Calculated properties

crystal & space group & case & theory & remark & result \\
\hline
NiCo$_3$(11$\bar{2}$0) slab & R$\bar{3}$m, rhombohedral & film thickness 6.1 Å & r²SCAN+rVV10 & - & work function 4.57 eV \\
VZrB$_4$ & P6/mmm, hexagonal & Hf substitutional on Zr, 1 of 4 replaced & optB86b-vdW & - & density of states within about 0.4 eV of the Fermi energy 0.347 states/eV per atom \\
Ca$_3$PBrCl$_2$ & P4/mmm, tetragonal & - & vdW-DF2 & - & bulk modulus B 40 GPa \\
Al$_7$Au & Fm$\bar{3}$m, cubic & Zn substitutional on Al (next to 12 Al), 1 of 56 replaced & vdW-DF2 & doubtful & density of states within about 0.4 eV of the Fermi energy 0.423 states/eV per atom \\
ZrHf$_2$N$_4$ & Cmcm, orthorhombic & - & mTASK & - & directionally averaged hole effective mass (harmonic mean) 0.715 mₑ \\
MoNi$_2$Ge$_3$(0 1 0) slab & Pmc2$_1$, orthorhombic & film thickness 8.8 Å & HSE06 & - & density of states within about 0.2 eV of the Fermi energy 0.534 states/eV per atom \\
Mo$_2$W$_4$Ta$_3$ & P$\bar{3}$m1, trigonal & - & MACE-MPA-0 (machine-learned potential) & - & frequency of the lowest Γ-point optical mode (negative values denote imaginary frequencies) 103.6 cm^-1 \\
V3Cr4 & R3m & Ta substituting for V (site 1 of 3), 1 in 12 & r2SCAN & - & lattice constant a 4.087 Å; c 17.73 Å; mean distance between the dopant and its 14 nearest neighbours 2.713 Å; volumetric strain based on volume per atom 1.601 % \\